DFT results

| crystal | symmetry | case | method | remark | substitutional energy [eV] |
|---|---|---|---|---|---|
| In2Ga4P5As | No. 146 | point defect S_P (next to 4 Ga), substituted fraction x = 1/10 | PBEsol+D3(BJ) | doubtful: it includes the strain energy of another functional's geometry | 0.2 |
| ZrSnS2Te2 | No. 156 | point defect Ga_Sn (next to 6 S), substituted fraction x = 1/8 | rVV10 | - | 0.0 |
| VPt3S4Se4 | - | point defect In_Pt (next to 3 S and 3 Se) in a sheet, substituted fraction x = 1/9 | GGA-PBEsol | - | 0.0 |
| SrNiCuSi | No. 187 | point defect Au_Cu, substituted fraction x = 1/8 | LDA | doubtful: it includes the strain energy of another functional's geometry | -0.2 |
| D019 WIr3 | - | point defect Pt_W, substituted fraction x = 1/6 | MACE-MPA-0 (machine-learned potential) | - | 1.8 |
| Ti6Ga2P | P-62m | In substituting for Ga, 1 in 6 | PET-OMat-S (machine-learned potential) | - | 1.1 |
| TaSn3S4Se4 | No. 10 | point defect As_S (next to 2 Sn and 1 Ta), substituted fraction x = 1/8 | PET-MAD-S 1.6 (machine-learned potential) | doubtful: it includes the strain energy of another functional's geometry | 1.5 |
| MgCdSSe | No. 6 | point defect Cl_S (next to 3 Cd and 1 Mg), substituted fraction x = 1/8 | r²SCAN | - | 1.0 |